GGA-PBEsol predicts that the (11-20) surface of RbLuOS (space group R3m) (7.4 Å film) has an electron affinity (EA) of 1.49 eV.

DFT-LDA gives a neutral H interstitial in C15 ZrV2 (space group Fd-3m) (24-atom cell) (remark: doubtful) a DOS near EF (about ±0.4 eV) of 1.627 states/eV per atom.

MACE-MPA-0 (machine-learned potential) predicts that the (010) surface of NbW (space group Cmme) (9.2 Å film) has an E_surf of 2.67 J/m².

GGA-PBEsol gives K2AgInCl6 (space group Fm-3m) (remark: doubtful) a mean electronic dielectric constant ε∞ of 3.782 and an orientationally averaged refractive index in the long-wavelength limit of 1.945.

GGA-PBEsol predicts that the AuO2Rb (100) surface (space group Cmcm) (4.7 Å slab) has an electron affinity (EA) of 1.66 eV.

GGA-PBEsol predicts that C54 TiSi2 (space group Fddd) has a DOS near EF (about ±0.4 eV) of 0.359 states/eV per atom.

GGA-PBEsol predicts that a neutral S vacancy (site 2 of 2) in a sheet of Hf3S4Se2 (relative to the pure elements, supercell of 27 atoms) (remark: doubtful) has a formation enthalpy of 3.35 eV.

MACE-MPA-0 (machine-learned potential) predicts that a neutral C vacancy (site 2 of 4) in C4GeSi4Sn (space group Cm) (relative to the pure elements, supercell of 30 atoms) has a formation enthalpy of 2.00 eV.